When Mo5W3 in Cmmm is calculated with rSCAN, the average DOS within approximately ±0.2 eV of the Fermi level is 0.455 states/eV per atom.
When Ta3Rh5 in Cmmm (+1.6% biaxial strain in the (001) plane, other dimensions held) is calculated with LAK, the average DOS within approximately ±0.2 eV of the Fermi level is 0.630 states/eV per atom.
We ran PET-MAD-S 1.6 (machine-learned potential) on In3Ga2P2As3 in C2 and found that its lowest optical phonon frequency at Γ (imaginary shown as negative) is 72.94 1/cm.
We ran DFT-r2SCAN on WPd3 in P63/mmc (constrained to the WRh3 lattice) and found that its lowest optical phonon frequency at Γ (imaginary shown as negative) is 97.35 1/cm.
We ran PET-OMat-S (machine-learned potential) on Si4Ge3Sn in R3m and found that its lowest optical phonon frequency at Γ (imaginary shown as negative) is 43.95 1/cm.
When In2Ga2Te5S in Cm is calculated with r²SCAN+D3(BJ), the nearest-neighbor distance averaged over S atoms is 2.428 angstrom and the nearest-neighbor distance averaged over Te atoms is 2.618 angstrom.
When RbRhTe2 in R-3m (constrained to the KRhTe2 lattice) is calculated with DFT-r2SCAN (remark: without LO-TO splitting), the maximum zone-center phonon frequency (no LO-TO splitting) is 199 1/cm.
When CV2 in P-3m1 (uniaxial [11-20] strain of -2.4%) is calculated with rVV10 (remark: doubtful), the ⟨vF⟩ is 2.104 10⁵ m/s.
We ran TASK on Ga4CO4 in I-4 (remark: doubtful) and found that its hole conductivity effective mass (directional harmonic mean) is 1.498 m₀.
When CsKNaAu3Bi2 in R3m is calculated with DFT-HSE06, the cell volume per atom is 32.2 A^3/atom.
We ran DFT-PBEsol on MnFe2 in Cmcm and found that its lowest optical phonon frequency at Γ (imaginary shown as negative) is 170.9 1/cm.
We ran DFT-HSE06 on Li2AgSbS4 in I-42m and found that its calculated band gap Eg is 2.57 eV.